cubic Ru2WZn(110) slab in Fm-3m, t_film = 8.6 Å by PET-OMat-S (machine-learned potential) => surface energy 2.45 J/m2
Ba2SeTe in Pmmn, (001) surface, 9.6 Å film by GGA-PBEsol => surface energy 0.54 J/m2
orthorhombic CPRu2Y(100) slab in Cmcm, t_film = 7.5 Å by r²SCAN => surface energy 2.21 J/m2
tetragonal BiLa2Te(110) slab in I4_1/amd, t_film = 9.2 Å by DFT-LDA (remark: doubtful: it includes the strain energy of another functional's geometry) => surface energy 0.96 J/m2
trigonal AlGa2Pt2(0001) slab in P-3m1, t_film = 10.3 Å by r2SCAN+SOC (remark: doubtful: it includes the strain energy of another functional's geometry) => surface energy 1.26 J/m2
LaYNi4Sn2 in P-6m2, (11-20) surface, 8.7 Å film by r²SCAN => surface energy 1.32 J/m2
Co2PtNi2 in R-3m, (10-11) surface, 6.7 Å film by DFT-LDA (remark: doubtful: it includes the strain energy of another functional's geometry) => surface energy 2.84 J/m2
orthorhombic CdHg4SeTe4(010) slab in Imm2, t_film = 9.1 Å by GGA-PBEsol => surface energy 0.19 J/m2
rhombohedral HInKSb(11-20) slab in R3m, t_film = 6.8 Å by r2SCAN+D3(BJ) => surface energy 0.52 J/m2
trigonal Mo2NiRu3(11-20) slab in P3m1, t_film = 8.1 Å by vdW-DF3-opt1 (remark: doubtful: it includes the strain energy of another functional's geometry) => surface energy 3.02 J/m2
L12 AgCu3(111) slab in Pm-3m, t_film = 8.6 Å by GGA-PBEsol => surface energy 1.37 J/m2
hexagonal Al3Nb2Pd(10-10) slab in P6_3/mmc, t_film = 9.0 Å by GGA-PBEsol => surface energy 2.20 J/m2
Gd2CoAl4Ge2 in I4/mmm, (001) surface, 9.7 Å film by HSE (remark: doubtful: it includes the strain energy of another functional's geometry) => surface energy 0.95 J/m2
Hf2Ti4In2C in I4/mmm, (101) surface, 4.9 Å film by PET-OMAD-S (machine-learned potential) => surface energy 1.60 J/m2
PdNi3 in R-3m, (11-20) surface, 6.4 Å film by MEAM (force field) => surface energy 1.78 J/m2
Zr4N5 in C2/m, (001) surface, 20.4 Å film by GGA-PBEsol => surface energy 1.38 J/m2
tetragonal Au2Ca2La(100) slab in P4/mbm, t_film = 11.8 Å by r²SCAN => surface energy 0.85 J/m2
monoclinic La2SiZn(010) slab in P2_1/m, t_film = 10.3 Å by GGA-PBEsol => surface energy 1.09 J/m2
tetragonal Ag2Co3Cu2(100) slab in I4mm, t_film = 5.3 Å by r²SCAN (remark: doubtful: it includes the strain energy of another functional's geometry) => surface energy 1.53 J/m2
rhombohedral BaInPtZn(11-20) slab in R3m, t_film = 6.7 Å by GGA-PBEsol => surface energy 0.76 J/m2
monoclinic Ge4S2SeTe(010) slab in P2_1/m, t_film = 9.8 Å by GGA-PBEsol => surface energy 0.31 J/m2
tetragonal GaGeIr2La(100) slab in P4/nmm, t_film = 10.5 Å by r2SCAN+D3(BJ) (remark: doubtful: it includes the strain energy of another functional's geometry) => surface energy 1.74 J/m2
B19 MoRh(001) slab, t_film = 14.3 Å by GGA-PBEsol => surface energy 2.50 J/m2
GdNi4As2 in P42/mnm, (100) surface, 7.2 Å film by HSE (remark: doubtful: it includes the strain energy of another functional's geometry) => surface energy 1.23 J/m2